DFT results

PBEsol gives rhombohedral Bi6O8S [R-3, no. 148] (at 2.5 GPa) a computed electronic band gap of 1.70 eV.

r2SCAN gives monoclinic LiGeBiSe3 [Pm, no. 6] an atomic volume of 24.5 Å³/atom.

PET-OMat-S (machine-learned potential) gives orthorhombic Fe3PtPd4 [Pmmm, no. 47] (remark: without LO-TO splitting) a maximum zone-center phonon frequency (no LO-TO splitting) of 244 1/cm.

HSE06+D3 gives monoclinic AlIn3Br12 [C2, no. 5] (+0.8% biaxial strain in the (100) plane) a computed smallest direct gap of 3.981 eV, an energy relative to the unstrained structure of 0.540 meV atom⁻¹ and an average in-plane stress (tensile positive) of 0.416 GPa.

HSE06+D3 gives monoclinic TeAsBr [C2/m, no. 12] a mean distance d_avg of the 2 nearest atoms from the Br site of 2.879 Å.

r2SCAN gives Pt3Ag7 [C2/m] (+0.75% biaxial strain in the (001) plane) a N(E) within ~0.2 eV of EF of 0.315 states/eV per atom, an energy relative to the unstrained structure of 0.924 meV atom⁻¹ and an average in-plane stress (tensile positive) of 1.318 GPa.

HSE06 predicts that rhombohedral Mg2Mn2S3Te [R3m, no. 160] has a maximum site-projected spin moment of 4.540 μB.

AM05 gives Y5Ge3 [P63/mcm] (at 1.5 GPa) a computed electronic band gap of 0.00 eV. Measurements on Y5Ge3 (P63/mcm) at ambient pressure find a band gap of 0 eV (metallic, no gap).

r2SCAN predicts that Ni4Cu5Sn3 [P3m1] (+1% biaxial strain in the (11-20) plane) has an atomic volume of 13.4 Å³/atom.

LDA gives rhombohedral RbK4CuSb2 [R-3m, no. 166] a computed electronic band gap of 0.59 eV.

r2SCAN predicts that Co6NiPd [Pm] (Pm order with 67% unlike pairs) has a ρ of 9.552 g/cm3, an average nearest-neighbor distance of 2.450 Å, a lattice parameter a of 5.038 Å, a cell length b of 8.194 Å, a cell length c of 6.676 Å and a β angle of the conventional unit cell of 101.0 degrees.

HSE06 predicts that rhombohedral SnC [R3m, no. 160] has an atomic volume of 15.9 Å³/atom.

revTPSS gives 4H-Ag [P63/mmc] (-1% uniaxial strain along [0001]) a N(E) within ~0.2 eV of EF of 0.270 states/eV per atom and an average Fermi velocity of 13.63 10⁵ m/s.

HSE06 predicts that BiMnO3 [C2/c] (spins ferromagnetic) has a maximum site-projected spin moment of 4.302 μB. When BiMnO3 (monoclinic perovskite, C2) is measured, the ordered moment is 3.2 μB (for Mn, 20 K, neutron powder diffraction).

PBEsol gives K2SnI6 [Fm-3m] a computed electronic band gap of 0.00 eV.

LMBJ gives cubic NaBaHgBi [F-43m, no. 216] (+0.5% biaxial strain in the (111) plane) a computed electronic band gap of 1.04 eV.

SOGGA gives tetragonal BaSrCaFeO6 [P42/mmc, no. 131] a N(E) within ~0.4 eV of EF of 0.470 states/eV per atom, a spin polarization near the Fermi level of -49.46 % and a maximum site-projected spin moment of 2.251 μB.

r2SCAN predicts that orthorhombic Fe5Pt4Ni [Pmmm, no. 47] (+1.2% biaxial strain in the (001) plane) has a total magnetic moment per atom of 1.81 Bohr magnetons per atom.

BEEF-vdW gives tetragonal HfMn2Ga5 [I4/mmm, no. 139] (spins alternating (101) planes) (remark: doubtful: it includes the strain energy of another functional's geometry) an energy referenced to the solution from a ferromagnetic initial guess of 262.4 meV per Mn atom.

WC gives tetragonal CrCo4 [I4/m, no. 87] (remark: doubtful: the run may have ended in a false, metastable or unconverged electronic or spin state) a total magnetic moment per atom of 0.00 Bohr magnetons per atom.

B3LYP predicts that Ag2MgSiTe4 [I-4] has a computed electronic band gap of 2.08 eV.

rVV10 predicts that CCl3F3Sn [C2/m] has a directional harmonic mean hole mass ⟨1/mh*⟩⁻¹ of 2.911 m_e.

HSE06 gives Pt2Tl3 [P-3m1] a frequency of the lowest Γ-point optical mode (negative values denote imaginary frequencies) of 55.66 1/cm.

rVV10 predicts that C2Cl4N3P [Cmcm] (at 1 GPa) has an atomic volume of 18.0 Å³/atom.

r2SCAN gives tetragonal Ti3Ru [P4/mmm, no. 123] a N(E) within ~0.2 eV of EF of 1.176 states/eV per atom, an average Fermi velocity of 2.818 10⁵ m/s and an E − E(Immm) of 47.99 meV atom⁻¹.

HSE06 gives orthorhombic SrCaNi2Al6 [Amm2, no. 38] (on the lattice of SrCaPt2Al6) a computed electronic band gap of 0.00 eV.

PET-OMat-S (machine-learned potential) gives Hg5MgS3Se3 [P3m1] a frequency of the lowest Γ-point optical mode (negative values denote imaginary frequencies) of 17.70 1/cm.

r2SCAN predicts that Cr4CoNiB4 [Pmmm] (+2% biaxial strain in the (100) plane) has an atomic volume of 8.8 Å³/atom.

PET-OMat-S (machine-learned potential) predicts that TiCo5Ni4 [P4/mmm] has a C11 of 170.2 GPa, a C12 of 224.1 GPa, a C13 of 130.7 GPa, a C33 of 305.7 GPa and a C44 of 102.5 GPa.

MACE-MPA-0 (machine-learned potential) predicts that Co4PtPd4 [I4/mmm] has a frequency of the lowest Γ-point optical mode (negative values denote imaginary frequencies) of 70.11 1/cm.

GFN1-xTB (tight binding) predicts that tetragonal In5P2As3 [I-4m2, no. 119] (+0.8% biaxial strain in the (110) plane) has an atomic volume of 27.6 Å³/atom.

r²SCAN-L predicts that cubic HfNbF6 [Fm-3m, no. 225] (-0.5% biaxial strain in the (111) plane) has a N(E) within ~0.2 eV of EF of 1.389 states/eV per atom.